DFT results

HISS gives substitutional titanium on the silicon site in the vicinity of the polar-face 4H-SiC/SiO2 interface (1.3 Å into the amorphous SiO2 from interface 2, the C face, (000-1), of 4H-SiC against SiO2, at a site bonded to 1 C + 3 O) (remark: one site in one model; shallow levels aren't counted) a thermodynamically stable charge state with EF at the 4H-SiC valence band maximum of 0.00 e and a stable charge state for EF at the 4H-SiC conduction band minimum of -1 e.